Simulation summary

addition MoO2(acac)2(g) + NH3(g) → Mo(NH2O)(acac)2(OH)(g), acac: acetylacetonate
functional: ωB97X-D3(BJ)
ΔS_act at 298 K and 1 bar (triplet PES, separated reactants as reference): -139.8 J/(mol K)
ΔZPVE from separated reactants to the transition state on the triplet PES: 6.0 kJ/mol

reaction of GeCl2(OCH3)2 with CH3OH to form GeCl(OCH3)3 and HCl in the gas phase
functional: ωB97X-D3(BJ)
Δ‡S at 298 K and 1 bar (singlet PES, referenced to separated reactants): -172.3 J/(mol K)
zero-point energy correction to the activation enthalpy from separated reactants (singlet pathway): -0.4 kJ/mol